According to evGW@r2SCAN, cubic intermetallic ZrAuIn in F-43m, cubic (with the lattice vectors of TiAuIn) has a computed band gap of 0.71 eV.

At the PBEsol+D3(BJ) level, LiZn2GaO4 in I-42m shows a cell volume per atom of 11.3 Å3/atom.

According to PBEsol, Li4SrN2 in I41/amd has a second-order elastic constant C13 of 25.64 GPa, a second-order elastic constant C33 of 123.1 GPa, a second-order elastic constant C44 of 22.23 GPa, a Voigt-Reuss-Hill Poisson ratio ν_VRH of 0.275, a longitudinal sound velocity v_l (polycrystalline) of 6.241 km/s and a S-wave velocity of the polycrystalline material of 3.480 km/s.

At the LDA level, zinc-blende boron arsenide ((110)-plane biaxial strain: +2%) shows a total energy per atom referenced to zero strain of 11.85 meV/atom and a mean biaxial stress (tension positive) of 7.013 GPa.

According to vdW-DF3-opt1, rhombohedral CaZnO2 (calcium zinc oxide) in R-3m, rhombohedral has a cell volume per atom of 15.7 Å3/atom.

At the optB88-vdW level, orthorhombic intermetallic CsNa2Bi in Pmmn, orthorhombic (at 6 GPa) shows a cell volume per atom of 27.7 Å3/atom.

At the PBEsol level, InAl2N3 in P-3m1 (+3% uniaxial strain along [1-100]) shows a cell volume per atom of 9.9 Å3/atom.

According to r2SCAN, tetragonal Mg2Mn2SeTe3 in P-4m2, tetragonal (with the lattice vectors of Mg2Zn2SeTe3) has a magnetic moment per atom of 1.25 μ_B/atom.

In experiments on unstrained BeO (P63mc), the refractive index is 1.71 (average index). In experiments on unstrained BeO (wurtzite, P63mc), the exciton binding energy is 175 meV. According to HSE06+BSE, tetragonal beryllia in P4_2/mnm, tetragonal (under uniaxial strain of +4.5% in the [100] direction, other dimensions fixed) has a ground-state direct-exciton binding energy of 0.709 eV, a lowest bright exciton energy of 8.103 eV and a n at 589 nm including e–h interaction of 1.759.

According to r2SCAN+SOC, cubic Rb2SnH6 (rubidium tin hydride) in Fm-3m, cubic has a m_e* of 0.41 m_0.

According to r2SCAN, tetragonal W8Al3C (tungsten aluminum carbide) in P422, tetragonal (remark: doubtful: the cell and its end members may not have kept one structure) has a mixing energy relative to W2Al and W2C in the I4/mcm structure of 64.77 meV/atom.

At the rSCAN level, In4PAsSb2 in P-4m2 shows a heat of formation of -0.27 eV per atom.

According to PET-OMat-S (machine-learned potential), Ti5Fe in P4/mmm has a cell volume per atom of 15.8 Å3/atom.

At the HSE06 level, tetragonal intermetallic WCu2In in P4/mmm, tetragonal shows a heat of formation of 0.34 eV per atom.

At the LDA level, orthorhombic Al3Ga2P3Se3 in Pmm2, orthorhombic shows a cell volume per atom of 21.7 Å3/atom.

According to PBEsol, CrB-type ScSi in Cmcm (at 2.5 GPa) has a lowest optical-branch frequency at the BZ center (negative for an imaginary mode) of 192.2 cm^-1.